Simulation summary

When a (130)-oriented Ta₃GaN surface (Cmcm) is calculated with r2SCAN meta-GGA (remark: on (130), next to Ta), the ΔE‡_diss(H₂O*, r²SCAN) is 0.48 eV, the r2SCAN final-state (FS) energy of H₂O split into neighbouring adsorbates is -1.84 eV and the r²SCAN transition state energy for dissociative chemisorption of H₂O is -0.31 eV.